First-principles data

Ga₂Al₆As₅Sb₃ (Cm), neutral Sb vacancy defect (site 1 of 3), 48 atoms per supercell, pure elements as reference by DFT (PBEsol) (remark: doubtful: it relaxed to a cell whose proportions differ from the given one's by over 8%) → formation enthalpy 2.68 eV